A Zn atom (bonded to 4 O; 3.49 Å from the defect) at interstitial H (charge -1; as H on metal; nearest metals Zn at 1.6 Å, In at 1.9 Å, In at 2.3 Å, Zn at 3.0 Å and Zn at 3.5 Å) in a-InGaZnO (In:Ga:Zn = 3:1:1) was studied in r2SCAN (remark: not checked against measurements; a learned potential made the glass; usually not the lowest form at this charge; without the cell's charged background, about 0.2 eV higher per unit of positive charge; with the core hole its sign may differ), where its Zn 1s binding energy shift in the initial-state approximation, relative to the Zn mean in the pristine film equals 0.11 eV and its initial-state Zn 1s core-level binding energy shift relative to the same atom in the defect-free structure equals 0.01 eV. A Zn atom (bonded to 4 O; 3.38 Å from the defect) at interstitial H (charge -1; as a hydroxyl; nearest metals In at 2.2 Å, In at 2.5 Å, Zn at 2.5 Å, In at 2.9 Å and Zn at 3.2 Å) in amorphous In-Zn-O with In:Zn = 2:1 was studied in r2SCAN (remark: not checked against measurements; a learned potential made the glass; it may ionize in a larger cell; metals trap two of the electrons, and in HSE06 such forms are almost never as stable as charge +1; without the cell's charged background, about 0.2 eV higher per unit of positive charge; with the core hole its sign may differ), where its Zn 1s binding energy shift in the initial-state approximation, relative to the Zn mean in the pristine film equals -0.04 eV and its initial-state Zn 1s core-level binding energy shift relative to the same atom in the defect-free structure equals 0.16 eV. A Zn atom (bonded to 3 O and 1 H; to 4 O without the defect; 1.84 Å from the defect) at an O vacancy holding one H (charge -1; as H on metal; the missing O was bonded to 2 Ga and 2 Zn; nearest metals Ga at 1.7 Å, Zn at 2.1 Å, Ga at 2.3 Å, Zn at 2.4 Å and Zn at 2.8 Å) in amorphous Ga-Zn-O with Ga:Zn = 1:1 was studied in r2SCAN (remark: not checked against measurements; a learned potential made the glass; it may ionize in a larger cell; metals trap two of the electrons; without the cell's charged background, about 0.2 eV higher per unit of positive charge; with the core hole its sign may differ), where its Zn 1s binding energy shift in the initial-state approximation, relative to the Zn mean in the pristine film equals 0.14 eV and its initial-state Zn 1s core-level binding energy shift relative to the same atom in the defect-free structure equals 0.68 eV. A Zn atom (bonded to 4 O; 2.44 Å from the defect) at interstitial H (charge -1; as a hydroxyl; nearest metals Zn at 2.4 Å, Ga at 2.5 Å, In at 2.6 Å, Zn at 2.7 Å and Zn at 2.7 Å) in a-InGaZnO (In:Ga:Zn = 1:4:1) was studied in r2SCAN (remark: not checked against measurements; a learned potential made the glass; it may ionize in a larger cell; metals trap two of the electrons, and in HSE06 such forms are almost never as stable as charge +1; without the cell's charged background, about 0.2 eV higher per unit of positive charge; with the core hole its sign may differ), where its Zn 1s binding energy shift in the initial-state approximation, relative to the Zn mean in the pristine film equals -0.03 eV and its initial-state Zn 1s core-level binding energy shift relative to the same atom in the defect-free structure equals -0.53 eV. Within r2SCAN, a Zn atom (bonded to 4 O; to 5 O without the defect; 3.20 Å from the defect) at an O vacancy holding two H (charge 0; as two H on metals; the missing O was bonded to 1 Ga and 3 Zn; nearest metals Ga at 1.8 Å, Zn at 2.0 Å, Zn at 2.7 Å, Zn at 2.8 Å and Zn at 3.1 Å) in amorphous Ga-Zn-O with Ga:Zn = 1:5 (remark: not checked against measurements; a learned potential made the glass; with the core hole its sign may differ) is found to have a Zn 1s binding energy shift in the initial-state approximation, relative to the Zn mean in the pristine film of -0.04 eV and an initial-state Zn 1s core-level binding energy shift relative to the same atom in the defect-free structure of 0.02 eV. Within r2SCAN, a Zn atom (bonded to 4 O; 3.77 Å from the defect) at an O vacancy with one H 2.7 Å away (charge -1; as H on metal; the missing O was bonded to 1 In and 2 Zn; the metals nearest to the vacant site are Zn at 1.2 Å, Zn at 1.8 Å, In at 2.3 Å, Ga at 2.9 Å and Ga at 2.9 Å) in amorphous InGaZnO4 (remark: not checked against measurements; a learned potential made the glass; metals trap two of the electrons, and in HSE06 such forms are almost never as stable as charge +1; without the cell's charged background, about 0.2 eV higher per unit of positive charge; with the core hole its sign may differ) is found to have a Zn 1s binding energy shift in the initial-state approximation, relative to the Zn mean in the pristine film of 0.01 eV and an initial-state Zn 1s core-level binding energy shift relative to the same atom in the defect-free structure of -0.04 eV. A Zn atom (bonded to 4 O; 3.91 Å from the defect) at an O vacancy (charge +2; the missing O was bonded to 1 In and 3 Zn; nearest metals Zn at 2.5 Å, In at 2.8 Å, Zn at 2.9 Å, Zn at 3.0 Å and Zn at 3.1 Å) in amorphous In-Zn oxide (In:Zn = 1:2) was studied in r2SCAN (remark: not checked against measurements; a learned potential made the glass; without the cell's charged background, about 0.2 eV higher per unit of positive charge; with the core hole its sign may differ), where its Zn 1s binding energy shift in the initial-state approximation, relative to the Zn mean in the pristine film equals 0.16 eV and its initial-state Zn 1s core-level binding energy shift relative to the same atom in the defect-free structure equals -0.01 eV. Within r2SCAN, a Zn atom (bonded to 4 O; 3.86 Å from the defect) at an O vacancy holding one H (charge +1; as H on metal; the missing O was bonded to 3 In and 1 Zn; nearest metals In at 2.0 Å, In at 2.1 Å, Zn at 2.5 Å, In at 2.6 Å and Zn at 3.2 Å) in a-InGaZnO (In:Ga:Zn = 2:1:3) (remark: not checked against measurements; a learned potential made the glass; without the cell's charged background, about 0.2 eV higher per unit of positive charge; with the core hole its sign may differ) is found to have a Zn 1s binding energy shift in the initial-state approximation, relative to the Zn mean in the pristine film of -0.14 eV and an initial-state Zn 1s core-level binding energy shift relative to the same atom in the defect-free structure of 0.04 eV. Within r2SCAN, a Zn atom (bonded to 4 O; 3.90 Å from the defect) at an O vacancy holding one H (charge -1; as H on metal; the missing O was bonded to 1 Ga and 2 Zn; nearest metals Zn at 1.6 Å, Ga at 1.7 Å, Zn at 2.1 Å, Zn at 3.2 Å and Ga at 3.3 Å) in a-InGaZnO (In:Ga:Zn = 1:1:2) (remark: not checked against measurements; a learned potential made the glass; it may ionize in a larger cell; metals trap two of the electrons, and in HSE06 such forms are almost never as stable as charge +1; without the cell's charged background, about 0.2 eV higher per unit of positive charge; with the core hole its sign may differ) is found to have a Zn 1s binding energy shift in the initial-state approximation, relative to the Zn mean in the pristine film of -0.03 eV and an initial-state Zn 1s core-level binding energy shift relative to the same atom in the defect-free structure of 0.04 eV. A Zn atom (bonded to 3 O and 1 H; to 4 O without the defect; 1.73 Å from the defect) at an O vacancy holding one H (charge +1; as H on metal; the missing O was bonded to 1 Ga and 3 Zn; nearest metals Zn at 1.9 Å, Zn at 1.9 Å, Ga at 2.4 Å, Zn at 3.0 Å and Ga at 3.4 Å) in a-InGaZnO (In:Ga:Zn = 1:3:2) was studied in r2SCAN (remark: not checked against measurements; a learned potential made the glass; without the cell's charged background, about 0.2 eV higher per unit of positive charge; with the core hole its sign may differ), where its Zn 1s binding energy shift in the initial-state approximation, relative to the Zn mean in the pristine film equals 0.32 eV and its initial-state Zn 1s core-level binding energy shift relative to the same atom in the defect-free structure equals 0.30 eV. A Zn atom (bonded to 4 O; 3.74 Å from the defect) at an O vacancy with one H 2.7 Å away (charge -1; as H on metal; the missing O was bonded to 1 In, 1 Ga and 1 Zn; the metals nearest to the vacant site are Ga at 1.6 Å, Zn at 1.7 Å, In at 2.3 Å, Zn at 3.2 Å and Zn at 3.7 Å) in a-InGaZnO (In:Ga:Zn = 5:1:6) was studied in r2SCAN (remark: not checked against measurements; a learned potential made the glass; it may ionize in a larger cell; metals trap two of the electrons, and in HSE06 such forms are almost never as stable as charge +1; without the cell's charged background, about 0.2 eV higher per unit of positive charge; with the core hole its sign may differ), where its Zn 1s binding energy shift in the initial-state approximation, relative to the Zn mean in the pristine film equals -0.04 eV and its initial-state Zn 1s core-level binding energy shift relative to the same atom in the defect-free structure equals 0.04 eV. A Zn atom (bonded to 4 O; 3.61 Å from the defect) at an O vacancy holding two H (charge +2; as one H on metal and a hydroxyl; the missing O was bonded to 2 In and 2 Zn; nearest metals Zn at 1.9 Å, Zn at 1.9 Å, In at 2.6 Å, In at 2.9 Å and Zn at 3.3 Å) in amorphous In-Zn-O with In:Zn = 1:5 was studied in r2SCAN (remark: not checked against measurements; a learned potential made the glass; without the cell's charged background, about 0.2 eV higher per unit of positive charge; with the core hole its sign may differ), where its Zn 1s binding energy shift in the initial-state approximation, relative to the Zn mean in the pristine film equals 0.23 eV and its initial-state Zn 1s core-level binding energy shift relative to the same atom in the defect-free structure equals 0.04 eV. A Zn atom (with a share of the trapped electrons; neighbours O at 1.99, 2.13 and 2.15 Å; H at 2.20 Å; nearest metal Zn at 2.53 Å; 1.63 Å from the defect) at an O vacancy holding one H (charge -1; as H on metal; the missing O was bonded to 1 In, 1 Ga and 2 Zn; nearest metals Zn at 1.6 Å, Zn at 1.8 Å, Ga at 2.2 Å, In at 2.3 Å and Zn at 2.6 Å) in a-InGaZnO (In:Ga:Zn = 1:3:6) was studied in r2SCAN (remark: not checked against measurements; a learned potential made the glass; it may ionize in a larger cell; metals trap two of the electrons, and in HSE06 such forms are almost never as stable as charge +1; without the cell's charged background, about 0.2 eV higher per unit of positive charge; with the core hole its sign may differ), where its Zn 1s binding energy shift in the initial-state approximation, relative to the Zn mean in the pristine film equals 0.44 eV and its initial-state Zn 1s core-level binding energy shift relative to the same atom in the defect-free structure equals 0.49 eV. A Zn atom (bonded to 3 O; to 4 O without the defect; 2.36 Å from the defect) at interstitial H (charge -1; as H on metal; nearest metals Ga at 1.5 Å, Zn at 2.4 Å, Ga at 2.5 Å, Ga at 2.9 Å and Ga at 3.3 Å) in amorphous Ga-Zn-O with Ga:Zn = 2:1 was studied in r2SCAN (remark: not checked against measurements; a learned potential made the glass; usually not the lowest form at this charge; without the cell's charged background, about 0.2 eV higher per unit of positive charge; with the core hole its sign may differ), where its Zn 1s binding energy shift in the initial-state approximation, relative to the Zn mean in the pristine film equals 0.68 eV and its initial-state Zn 1s core-level binding energy shift relative to the same atom in the defect-free structure equals 0.54 eV. A Zn atom (bonded to 4 O; 2.70 Å from the defect) at an O vacancy (charge +2; the missing O was bonded to 2 Ga and 1 Zn; nearest metals Ga at 2.0 Å, Zn at 2.1 Å, Zn at 2.7 Å, Ga at 3.2 Å and Ga at 3.2 Å) in a-InGaZnO (In:Ga:Zn = 2:3:1) was studied in r2SCAN (remark: not checked against measurements; a learned potential made the glass; includes a lasting rearrangement of the glass; without the cell's charged background, about 0.2 eV higher per unit of positive charge; with the core hole its sign may differ), where its Zn 1s binding energy shift in the initial-state approximation, relative to the Zn mean in the pristine film equals 0.01 eV and its initial-state Zn 1s core-level binding energy shift relative to the same atom in the defect-free structure equals 0.12 eV. Within r2SCAN, a Zn atom (bonded to 4 O; to 5 O without the defect; 2.40 Å from the defect) at an O vacancy holding two H (charge 0; as two H on metals; the missing O was bonded to 1 In, 1 Ga and 2 Zn; nearest metals Ga at 1.6 Å, Zn at 1.9 Å, In at 2.5 Å, Zn at 2.7 Å and Zn at 3.4 Å) in amorphous In-Ga-Zn oxide (In:Ga:Zn = 4:2:3) (remark: not checked against measurements; a learned potential made the glass; with the core hole its sign may differ) is found to have a Zn 1s binding energy shift in the initial-state approximation, relative to the Zn mean in the pristine film of -0.30 eV and an initial-state Zn 1s core-level binding energy shift relative to the same atom in the defect-free structure of -0.17 eV. A Zn atom (bonded to 4 O; 3.19 Å from the defect) at an O vacancy holding two H (charge +2; as one H on metal and a hydroxyl; the missing O was bonded to 4 Zn; nearest metals Zn at 1.9 Å, Zn at 1.9 Å, Zn at 2.1 Å, Zn at 3.2 Å and Zn at 3.4 Å) in amorphous In-Zn-O with In:Zn = 1:3 was studied in r2SCAN (remark: not checked against measurements; a learned potential made the glass; without the cell's charged background, about 0.2 eV higher per unit of positive charge; with the core hole its sign may differ), where its Zn 1s binding energy shift in the initial-state approximation, relative to the Zn mean in the pristine film equals 0.36 eV and its initial-state Zn 1s core-level binding energy shift relative to the same atom in the defect-free structure equals 0.06 eV. A Zn atom (with a share of the trapped electrons; neighbours O at 1.93, 1.94 and 2.15 Å; nearest metal In at 2.64 Å; 1.76 Å from the defect) at an O vacancy with one H 3.6 Å away (charge -1; as H on metal; the missing O was bonded to 2 In, 1 Ga and 1 Zn; the metals nearest to the vacant site are Zn at 1.8 Å, In at 1.8 Å, Zn at 2.5 Å, In at 2.7 Å and In at 3.5 Å) in a-InGaZnO (In:Ga:Zn = 4:1:1) was studied in r2SCAN (remark: not checked against measurements; a learned potential made the glass; it may ionize in a larger cell; metals trap two of the electrons, and in HSE06 such forms are almost never as stable as charge +1; without the cell's charged background, about 0.2 eV higher per unit of positive charge; with the core hole its sign may differ), where its Zn 1s binding energy shift in the initial-state approximation, relative to the Zn mean in the pristine film equals 0.55 eV and its initial-state Zn 1s core-level binding energy shift relative to the same atom in the defect-free structure equals 0.20 eV. A Zn atom (neighbours O at 1.83, 1.91 and 2.05 Å; nearest metal Ga at 3.13 Å; 2.4 Å from the defect) at an O vacancy (charge +2; the missing O was bonded to 2 In, 1 Ga and 1 Zn; nearest metals In at 2.3 Å, In at 2.3 Å, Ga at 2.3 Å, Zn at 2.4 Å and Ga at 3.6 Å) in a-InGaZnO (In:Ga:Zn = 3:2:1) was studied in r2SCAN (remark: not checked against measurements; a learned potential made the glass; includes a lasting rearrangement of the glass; without the cell's charged background, about 0.2 eV higher per unit of positive charge; with the core hole its sign may differ), where its Zn 1s binding energy shift in the initial-state approximation, relative to the Zn mean in the pristine film equals 1.44 eV and its initial-state Zn 1s core-level binding energy shift relative to the same atom in the defect-free structure equals 1.17 eV. A Zn atom (bonded to 4 O; to 5 O without the defect; 3.81 Å from the defect) at an O vacancy holding two H (charge 0; as two H on metals; the missing O was bonded to 4 Zn; nearest metals Zn at 1.6 Å, Zn at 1.8 Å, Zn at 2.3 Å, Zn at 2.6 Å and Zn at 3.4 Å) in amorphous Ga-Zn-O with Ga:Zn = 1:2 was studied in r2SCAN (remark: not checked against measurements; a learned potential made the glass; with the core hole its sign may differ), where its Zn 1s binding energy shift in the initial-state approximation, relative to the Zn mean in the pristine film equals -0.31 eV and its initial-state Zn 1s core-level binding energy shift relative to the same atom in the defect-free structure equals 0.26 eV. A Zn atom (bonded to 4 O; 3.59 Å from the defect) at an O vacancy with one H 4.4 Å away (charge -1; as H on metal; the missing O was bonded to 3 In; the metals nearest to the vacant site are In at 1.5 Å, In at 2.2 Å, Ga at 2.5 Å, In at 2.7 Å and In at 3.5 Å) in a-InGaZnO (In:Ga:Zn = 3:1:2) was studied in r2SCAN (remark: not checked against measurements; a learned potential made the glass; it may ionize in a larger cell; metals trap two of the electrons, and in HSE06 such forms are almost never as stable as charge +1; includes a lasting rearrangement of the glass; without the cell's charged background, about 0.2 eV higher per unit of positive charge; with the core hole its sign may differ), where its Zn 1s binding energy shift in the initial-state approximation, relative to the Zn mean in the pristine film equals -0.11 eV and its initial-state Zn 1s core-level binding energy shift relative to the same atom in the defect-free structure equals 0.05 eV. A Zn atom (bonded to 4 O; 3.38 Å from the defect) at an O vacancy holding one H (charge +1; as H on metal; the missing O was bonded to 1 In and 2 Ga; nearest metals Ga at 1.7 Å, Ga at 2.2 Å, In at 2.3 Å, In at 3.0 Å and Zn at 3.4 Å) in a-InGaZnO (In:Ga:Zn = 2:1:1) was studied in r2SCAN (remark: not checked against measurements; a learned potential made the glass; without the cell's charged background, about 0.2 eV higher per unit of positive charge; with the core hole its sign may differ), where its Zn 1s binding energy shift in the initial-state approximation, relative to the Zn mean in the pristine film equals 0.19 eV and its initial-state Zn 1s core-level binding energy shift relative to the same atom in the defect-free structure equals -0.13 eV. A Zn atom (bonded to 4 O; 2.05 Å from the defect) at an O vacancy with one H 3.6 Å away (charge -1; as H on metal; the missing O was bonded to 1 In and 3 Zn; the metals nearest to the vacant site are In at 2.0 Å, Zn at 2.1 Å, In at 2.4 Å, In at 2.6 Å and Zn at 3.1 Å) in amorphous In-Zn oxide (In:Zn = 1:1) was studied in r2SCAN (remark: not checked against measurements; a learned potential made the glass; it may ionize in a larger cell; metals trap two of the electrons, and in HSE06 such forms are almost never as stable as charge +1; without the cell's charged background, about 0.2 eV higher per unit of positive charge; with the core hole its sign may differ), where its Zn 1s binding energy shift in the initial-state approximation, relative to the Zn mean in the pristine film equals 0.50 eV and its initial-state Zn 1s core-level binding energy shift relative to the same atom in the defect-free structure equals 0.24 eV.